Simulation summary

[r2SCAN on HSE06 geometries] c-boron nitride, C-C pair (CB–CB), charge -1, spin 1/2, about C1 symmetry, nucleus: B with 4 N at 1.55 to 1.59 Å, 2.61 Å from the atom with the most spin (remark: this charge is never the stable one; in a test radical the isotropic part was over 25% off the all-electron value): a_iso(¹¹B) = 30.6 MHz, A_dip(¹¹B) (A∥ = A_iso + 2A_dip) = 2.88 MHz